Simulation summary

Crystal	Symmetry	System	Theory	Remark	Result	measured
chalcopyrite magnesium germanium phosphide	-	-	HSE	doubtful: the k-points may have missed a band edge, or a crossing of bands	computed band gap 2.19 eV	MgGeP2 (sphalerite, F-43m): band gap = 2.0 eV
InGa2AlP4	C2	-	revPBE+D3(BJ)	doubtful: it includes the strain energy of another functional's geometry	formation energy per atom -0.34 eV per atom	-
germanium	P4₃2₁2, no. 96	(001)-oriented surface, 9.0 Å film, hydrogen-capped	HSE	-	E_vac − E_VBM 5.44 eV	-
NbS₃TeW	-	2D sheet	GGA-PBE	doubtful	D(E) averaged from about 0.4 eV below to about 0.4 eV above EF 0.506 states/eV per atom	-
bulk Janus 3R-MoSSe	-	2D sheet, 4 layers	PBE+D3(BJ)	-	cleaving energy 0.65 J m⁻²	-
ordered SnS₀.₅Se₀.₅	R3̄m, no. 166	-	HSE	doubtful: the k-points may have missed a band edge, or a crossing of bands	computed direct gap Eg,dir 0.338 eV	-
CdZrCSe	P3m1	(11-20) surface, 8.0 Å film	r²SCAN	-	computed band gap 1.09 eV	-
AgAlSeTe	C2, no. 5	-	GGA-PBEsol	-	unit-cell parameter a 8.646 angstrom; lattice parameter b 11.52 angstrom; cell length c 6.044 angstrom; calculated density 5.267 g/cm^3; average nearest-neighbor distance ⟨dNN⟩ 2.527 angstrom; average distance d_avg from Al to the 4 nearest atoms 2.517 angstrom	-
AlGa₂In₃N₆	Cm, no. 8	substitutional Ge impurity at the Ga site (site 1 of 2), 1 in 6	GGA-PBEsol	-	energy of substitution 1.14 eV	-
AsClTi	P3m1, no. 156	neutral interstitial Li atom, under +1% of biaxial strain in the (0001) plane, 27-atom cell	GGA-PBE	-	computed maximum gap around the Fermi energy 0.527 eV; computed HOMO-LUMO gap 0.000 eV	-
MoS₃Se₃W₂	Cm, no. 8	2D sheet, 2 layers	SCAN	doubtful	E_vac − E_VBM 5.59 eV	-
HfO₈Si₂Zr	I4̄m2, no. 119	neutral Si-site vacancy (site 1 of 2), 36-atom cell	r²SCAN	-	computed maximum gap around the Fermi energy 3.646 eV; computed HOMO-LUMO gap 0.076 eV	-
CuZnSe2	R3m	-	r²SCAN+D3(BJ)	-	D(E) averaged from about 0.2 eV below to about 0.2 eV above EF 0.511 states/eV per atom; average Fermi velocity 4.276 10⁵ m/s	-
NiAs-type vanadium phosphide	P6₃/mmc, no. 194	(101̄0)-oriented surface, 5.3 Å film	WC	doubtful: it includes the strain energy of another functional's geometry	surface energy per unit area 1.82 J m⁻²	-
9R-zinc sulphide	-	neutral interstitial O atom, 24-atom cell, S-rich	PBE+D3(BJ)	doubtful: it includes the strain energy of another functional's geometry	E_form 0.16 eV	-
MoSeTe₃W	Pm, no. 6	2D sheet, 2 layers	rev-vdW-DF2	doubtful	EA 4.34 eV	-
delta-tungsten mononitride	-	-	GGA-PBE	-	D(E) averaged from about 0.2 eV below to about 0.2 eV above EF 0.525 states/eV per atom; average Fermi velocity 6.958 10⁵ m/s	-
ordered Ga₀.₇₅Al₀.₂₅As	Cm, no. 8	(010)-oriented surface, 4.1 Å film	SCAN	doubtful: it includes the strain energy of another functional's geometry	surface energy per unit area 0.56 J m⁻²	-
ordered Al₀.₇₅Ga₀.₂₅P	Pm, no. 6	-	PET-MAD-S 1.6 (machine-learned potential)	-	Debye temperature ΘD from the average sound velocity 504.2 K	-
HfO₈Sn₃	P2/m, no. 10	-	HSE06@PBE	-	computed band gap 3.38 eV	-
H₂MgO₅W	P1̄, no. 2	-	GGA-PBEsol	doubtful	me* 3.62 m_e	-
ordered WGe₀.₅Si₀.₅	P6̄m2, no. 187	(112̄0)-oriented surface, 4.7 Å film	r²SCAN	doubtful	D(E) averaged from about 0.2 eV below to about 0.2 eV above EF 0.203 states/eV per atom	-
ordered Hf₀.₅Zr₀.₅N	C2/m, no. 12	substitutional C impurity at the N site (next to 3 Hf and 3 Zr), 12.5% C	GGA-PBE	-	D(E) averaged from about 0.4 eV below to about 0.4 eV above EF 0.292 states/eV per atom	-
ScAlInGaO6	R3	-	rVV10	-	formation energy per atom -2.63 eV per atom	-
K	Im-3m	(001) surface, 13.0 Å film	r²SCAN	-	WF 2.14 eV	K (bcc, Im-3m): work function = 2.3 eV (polycrystal, photoelectric)
Al₂As₃Ga	P3m1, no. 156	-	GGA-PBEsol	-	mean atomic volume 23.0 A^3/atom	-
ordered GeS₀.₅Te₀.₅	Cm, no. 8	-	CHGNet 0.3.0 (machine-learned potential)	doubtful: it relaxed to a cell whose proportions differ from the given one's by over 8%	mean atomic volume 25.3 A^3/atom	-
SiGe	P-3m1	neutral Ge vacancy (next to 1 Ge and 3 Si), under -1.2% of biaxial strain in the (0001) plane, 32-atom cell	DFT-LDA	doubtful	net spin magnetization integrated over the cell 0.000 μ_B	-
ordered AlAs₀.₂₅Sb₀.₇₅	R3m, no. 160	(112̄0)-oriented surface, 8.5 Å film	HSE	-	E_vac − E_VBM 5.41 eV	-
nickel monophosphide	Pbca, no. 61	(010)-oriented surface, 3.4 Å film	GGA-PBEsol	-	WF 5.21 eV	-
Ge₂SbScSe₅	-	2D sheet	rSCAN	doubtful	E_vac − E_VBM 4.91 eV	-
Al₄As₃In₂P₃	Cm, no. 8	-	GGA-PBE	-	formation energy per atom -0.43 eV per atom	-